First-principles data

formula, space group, case, theory, remark, result
corundum (alumina), -, "F-C pair (F_O–C_O), charge 0, spin 1/2, about C1 symmetry, nucleus: O with 4 Al at 1.88 to 1.98 Å, 2.66 Å from the atom with the most spin", r2SCAN on HSE06 geometries, in a test radical the isotropic part was over 25% off the all-electron value, ¹⁷O A_iso -36.9 MHz; anisotropic part b of the ¹⁷O hyperfine interaction (A∥ = a_iso + 2b) -6.82 MHz
m-hafnium oxide, -, "Tc at the Hf position, charge -2, spin 1/2, about C1 symmetry, nucleus: O with 3 Hf at 2.08 to 2.23 Å and 1 Tc at 2.27 Å, 2.27 Å from the atom with the most spin", r2SCAN on HSE06 geometries, in a test radical the isotropic part was over 25% off the all-electron value, ¹⁷O A_iso -11.3 MHz; anisotropic part b of the ¹⁷O hyperfine interaction (A∥ = a_iso + 2b) -2.97 MHz
monoclinic zirconia, #14, "Ni at the Zr position, charge -1, spin 1/2, about C1 symmetry, nucleus: O with 1 Ni at 1.86 Å and 2 Zr at 2.07 to 2.08 Å, 1.86 Å from the atom with the most spin", PBEsol on HSE06 geometries, -, ¹⁷O A_iso -8.25 MHz; anisotropic part b of the ¹⁷O hyperfine interaction (A∥ = a_iso + 2b) -2.24 MHz; quadrupolar coupling constant χ of oxygen-17 -6.02 MHz; spin density integrated over the atom's Voronoi cell 0.006 electrons